Compound & Space group & Method & Result \\
\hline
Li$_4$CoRuO$_6$ & No. 5 & r²SCAN+U & energy offset ΔE to the next same-spin valence band 0.04 eV \\
YZr3Ru4 & R-3m & DFT (r2SCAN) & R at λ = 450 nm 47 %; R at λ = 550 nm 47 %; R at λ = 633 nm 53 %; R at λ = 650 nm 54 % \\
YAuSb & P3m1 & r²SCAN+rVV10 & volume-normalized absorption cross section of a small nanosphere in water (400–700 nm) 14 μm²/μm³; volume-normalized absorption cross section of a small nanosphere in water (700–1350 nm) 6.4 μm²/μm³ \\
VFe$_2$Pt$_8$ & No. 12 & DFT (r2SCAN) & d ln μ/d ln V of the magnetic moment μ 0.92; K 234 GPa \\